LiZrRhGe (F4̄3m) was studied in revPBE0, where its calculated energy band gap equals 2.75 eV.